Calculated properties

Compound & Space group & Case & Functional & Remark & Result \\
\hline
MgKAs & #59 & Ag at the Mg position, -3% biaxial strain in the (100) plane (indexed on the ordered cell), 1 in 8 & PBE & doubtful & net spin magnetic moment per cell 0.254 Bohr magnetons; maximum atom-resolved spin moment 0.017 Bohr magnetons \\
Al$_{3}$ScO$_{6}$ & #146 & neutral Sc vacancy defect, supercell of 40 atoms & r2SCAN+rVV10 & - & net spin magnetic moment per cell 3 Bohr magnetons; maximum atom-resolved spin moment 0.494 Bohr magnetons \\
zinc-blende GaP & F-43m & neutral Ga vacancy, 32-atom cell & RPBE & doubtful: the moment doesn't fit the electron count, so bands are partly filled on this k-mesh & net spin magnetic moment per cell 1.888 Bohr magnetons; maximum atom-resolved spin moment 0.135 Bohr magnetons \\
LaOH & #129 & N at the O position, 12.5% N substitution & PBEsol & - & net spin magnetic moment per cell 0.968 Bohr magnetons; maximum atom-resolved spin moment 0.205 Bohr magnetons \\
NaCsH$_{2}$O$_{2}$ & #6 & neutral Na self-interstitial, supercell of 48 atoms & PBE & doubtful & net spin magnetic moment per cell 0.167 Bohr magnetons; maximum atom-resolved spin moment 0.003 Bohr magnetons \\
Mo$_{6}$Li$_{2}$P$_{3}$Cl$_{3}$ & #6 & neutral Cl-on-Mo antisite (site 2 of 6), supercell of 28 atoms & LDA & doubtful & net spin magnetic moment per cell 0.004 Bohr magnetons; maximum atom-resolved spin moment 0.001 Bohr magnetons \\
palladium selenate & #15 & Ag at the Pd position, 25% Ag substitution & rSCAN & - & net spin magnetic moment per cell 1 Bohr magnetons; maximum atom-resolved spin moment 0.432 Bohr magnetons \\
yttrium orthoaluminate & #74 & Sr at the Y position, 1 in every 8 substituted & PBEsol & doubtful: the moment doesn't fit the electron count, so bands are partly filled on this k-mesh & net spin magnetic moment per cell 0.546 Bohr magnetons; maximum atom-resolved spin moment 0.067 Bohr magnetons \\
GeSi2N4 & Pm & C substituting for N (site 6 of 8), 1 in 16 & PBEsol & - & net spin magnetic moment per cell 1 Bohr magnetons; maximum atom-resolved spin moment 0.223 Bohr magnetons \\
CaZn3O4 & R3m & F substituting for O (site 2 of 4), 25% F & r2SCAN & doubtful & net spin magnetic moment per cell 0.188 Bohr magnetons; maximum atom-resolved spin moment 0.032 Bohr magnetons \\
InRb$_{3}$S$_{3}$ & #12 & Pb at the In position, 1 in every 4 substituted & PBEsol & - & net spin magnetic moment per cell 0.998 Bohr magnetons; maximum atom-resolved spin moment 0.128 Bohr magnetons \\
ScCu2GaO4 & P-3m1 & Hg substituting for Ga, 1 in 4 & LDA & doubtful: the moment doesn't fit the electron count, so bands are partly filled on this k-mesh & net spin magnetic moment per cell 0.797 Bohr magnetons; maximum atom-resolved spin moment 0.068 Bohr magnetons \\
β-silicon nitride & #176 & neutral N self-interstitial, supercell of 28 atoms & PBE+D3(BJ) & - & net spin magnetic moment per cell 1 Bohr magnetons; maximum atom-resolved spin moment 0.472 Bohr magnetons \\
ordered inverse spinel zinc orthotitanate & - & neutral H at an interstitial site, supercell of 28 atoms & r2SCAN & - & net spin magnetic moment per cell 1 Bohr magnetons; maximum atom-resolved spin moment 0.472 Bohr magnetons \\
SrCu2O2 & I41/amd & N substituting for O, 25% N & r2SCAN & - & net spin magnetic moment per cell 1 Bohr magnetons; maximum atom-resolved spin moment 0.308 Bohr magnetons \\
Pb2CdI6 & P3m1 & Ag substituting for Pb (site 1 of 2), 1 in 8 & rev-vdW-DF2 & - & net spin magnetic moment per cell 0.988 Bohr magnetons; maximum atom-resolved spin moment 0.157 Bohr magnetons \\
Sn$_{3}$HfO$_{8}$ & #47 & vanadium at the Sn position (site 2 of 3), 1 in every 6 substituted & PBE & - & net spin magnetic moment per cell 1 Bohr magnetons; maximum atom-resolved spin moment 1.114 Bohr magnetons \\
antimony sulfobromide & #62 & P at the S position, 1 in every 8 substituted & PBE+D3 & doubtful: the moment doesn't fit the electron count, so bands are partly filled on this k-mesh & net spin magnetic moment per cell 0.845 Bohr magnetons; maximum atom-resolved spin moment 0.283 Bohr magnetons \\
ordered Ge$_{1.5}$Si$_{1.5}$N$_{4}$ & #174 & B at the Ge position, 1 in every 6 substituted & PBE & doubtful: the moment doesn't fit the electron count, so bands are partly filled on this k-mesh & net spin magnetic moment per cell 0.852 Bohr magnetons; maximum atom-resolved spin moment 0.120 Bohr magnetons \\
ScY$_{3}$O$_{6}$ & #146 & Cd at the Y position (site 3 of 3), 1 in every 9 substituted & PBE & - & net spin magnetic moment per cell 1 Bohr magnetons; maximum atom-resolved spin moment 0.115 Bohr magnetons \\
YRbS$_{2}$ & #166 & neutral S vacancy defect, supercell of 28 atoms & PBEsol & doubtful & net spin magnetic moment per cell 0.353 Bohr magnetons; maximum atom-resolved spin moment 0.035 Bohr magnetons \\
Mn$_{3}$CdLi$_{2}$O$_{8}$ & #166 & neutral Mn self-interstitial, supercell of 28 atoms & r2SCAN & - & net spin magnetic moment per cell 25 Bohr magnetons; maximum atom-resolved spin moment 4.129 Bohr magnetons \\
InTiF4 & P-43m & Hg substituting for In, 1 in 4 & PBEsol & - & net spin magnetic moment per cell 3 Bohr magnetons; maximum atom-resolved spin moment 0.658 Bohr magnetons \\
GaInSSe & #160 & I at the Se position, 1 in every 7 substituted & PBE+D3(BJ) & doubtful & net spin magnetic moment per cell 0.374 Bohr magnetons; maximum atom-resolved spin moment 0.011 Bohr magnetons \\
2H-tungsten diselenide & #194 & neutral W vacancy defect, supercell of 24 atoms & r2SCAN & doubtful: the moment doesn't fit the electron count, so bands are partly filled on this k-mesh & net spin magnetic moment per cell 1.875 Bohr magnetons; maximum atom-resolved spin moment 0.251 Bohr magnetons \\
InAlSbAs & P3m1 & neutral Al vacancy (next to 4 As), 36-atom cell & r2SCAN & doubtful: the moment doesn't fit the electron count, so bands are partly filled on this k-mesh & net spin magnetic moment per cell 2.015 Bohr magnetons; maximum atom-resolved spin moment 0.243 Bohr magnetons \\
LiNbO3-type zinc metagermanate & #161 & neutral Zn vacancy defect, supercell of 40 atoms & PBEsol & doubtful: the moment doesn't fit the electron count, so bands are partly filled on this k-mesh & net spin magnetic moment per cell 1.767 Bohr magnetons; maximum atom-resolved spin moment 0.139 Bohr magnetons \\
InScSi$_{2}$O$_{7}$ & #5 & neutral Sc self-interstitial, supercell of 33 atoms & r2SCAN & - & net spin magnetic moment per cell 1 Bohr magnetons; maximum atom-resolved spin moment 0.268 Bohr magnetons \\
ordered Ga$_{0.5}$Al$_{1.5}$O$_{3}$ & #146 & neutral Al vacancy defect (site 2 of 3), supercell of 40 atoms & PBEsol & doubtful & net spin magnetic moment per cell 3 Bohr magnetons \\
Al$_{3}$In$_{3}$PAs$_{5}$ & #156 & neutral In vacancy defect (site 1 of 3), supercell of 36 atoms & PBEsol & doubtful: the moment doesn't fit the electron count, so bands are partly filled on this k-mesh & net spin magnetic moment per cell 2.176 Bohr magnetons; maximum atom-resolved spin moment 0.276 Bohr magnetons \\
HfZrBa$_{2}$O$_{6}$ & #123 & Cl at the O position (next to 1 Hf and 1 Zr), 16.7% Cl substitution & r2SCAN & - & net spin magnetic moment per cell 0.907 Bohr magnetons; maximum atom-resolved spin moment 0.145 Bohr magnetons \\
InAlN2 & P3m1 & neutral Al vacancy, 36-atom cell & PBEsol & doubtful: the moment doesn't fit the electron count, so bands are partly filled on this k-mesh & net spin magnetic moment per cell 2.871 Bohr magnetons; maximum atom-resolved spin moment 0.424 Bohr magnetons \\